When elpasolite CLLC is calculated with evGW@r2SCAN, the calculated electronic band gap is 8.62 eV.
When rutile SnO2 in P42/mnm is calculated with HSE06@PBE, the calculated electronic band gap is 2.72 eV. Experiment gives SnO2 (P42/mnm) a band gap of 3.6 eV (tetragonal).
When ordered Mg0.25Zn0.75ZrRh in I4mm ([001] axis strained uniaxially by -2.4%) is calculated with HSE12s, the calculated electronic band gap is 0.00 eV.
When zinc-blende SiGe in F-43m (+3.6% shear strain between [001] and [110]) is calculated with rSCAN, the calculated electronic band gap is 0.55 eV. Measurements on Si0.5Ge0.5 (alloy, amorphous) find an optical gap of 1.43 eV (film, hydrogenated a-Si,Ge:H, about 50 at.% Ge, magnetron sputtered, Tauc plot).
When Ir2Cu2Pt in C2/m is calculated with HSE, the calculated electronic band gap is 0.00 eV.
We ran WC on MgSc3Ag2 in P4/mmm and found that its calculated electronic band gap is 0.00 eV.
We ran LDA on SnCGeSi5 in Pmm2 (shear strain of +6.75% between the [001] and [010] directions) and found that its calculated electronic band gap is 0.00 eV.
We ran HLE17 on h-magnesium oxide in P63/mmc and found that its calculated electronic band gap is 4.76 eV. Experiment gives MgO (Fm-3m) a band gap of 7.7 eV (approximate).
We ran SG4 on BaAsF in Cmcm ((001)-plane biaxial strain: -2%) and found that its calculated electronic band gap is 0.00 eV.
We ran GGA-PBEsol on BeZnGe2As4 in I-4 (+2.25% shear strain between [100] and [001]) and found that its calculated electronic band gap is 0.45 eV.
When Y6BiO12 in R-3 ([0001] axis strained uniaxially by -0.8%) is calculated with HISS, the calculated electronic band gap is 0.00 eV.
When WMoO4 in Cmmm (-1.5% uniaxial strain along [001]) is calculated with GGA-PBEsol, the calculated electronic band gap is 0.00 eV.
We ran HSE12s on 4H-germanium ((11-20)-plane biaxial strain: +2.4%) and found that its calculated electronic band gap is 0.23 eV.
We ran HSE on ordered AuIn0.5Ga0.5O2 in Pmma and found that its calculated electronic band gap is 0.91 eV.
When ordered NbGa0.5Al1.5 in R-3m (at 9 GPa) is calculated with r2SCAN+SOC, the calculated electronic band gap is 0.00 eV.
When ZrAuIn in F-43m is calculated with GLLB-SC, the calculated electronic band gap is 0.56 eV.